Computed values

Compound & Case & Theory & Remark & Result \\
\hline
Sc(C2H4)Cl2 adsorbed on Al/Sc-terminated Al3Sc(111) & - & rev-vdW-DF2 & - & maximum C–H bond distance in the adsorbate 1.12 Å; d_Sc–C of the adsorbed species 2.40 Å; C–C bond distance in the adsorbate 1.53 Å; d_Sc–Cl of the adsorbed species 2.50 Å \\
V_O with added H near the a-HfO₂/a-InGaZnO₄ interface & depth in a-HfO₂ = 1.1 Å, relative to interface 1 & HISS & one site in one model; a metastable level in HSE06; the passivant doesn't stay bonded at the defect; includes a wider rearrangement of the stack; its depth differs with its charge; the same calculation in HSE06 missed its lab check & (+2/+1) charge transition level above the a-InGaZnO₄ VBM 1.93 eV \\
AlMeCl2 adsorbed on Ru(0001), with a full layer of H in fcc hollows & adsorbed without dissociation, 0.99/nm² & vdW-DF2 & not checked against measurements; counts from the monomer, though the vapour can be largely dimers & adsorption energy (negative if bound) -0.45 eV \\
OH-terminated amorphous HfO₂ (6.7 OH nm⁻²) & reaction O-H* + Hf(NMe2)4 → O-Hf(NMe2)3* + HNMe2 (Hf(NMe2)4 = tetrakis(dimethylamido)hafnium) at a full inhibitor layer of ethanethiol (bound by EtSH + OH* → C2H5S* + H2O; 3.3 per nm²), less one molecule per cell,, 1.19 nm² of surface per supercell & optB88-vdW//r2SCAN+rVV10 & not checked against measurements; one patch of a glass that a learned potential made & reaction energy to the adsorbed products, relative to the separated reactants -2.04 eV \\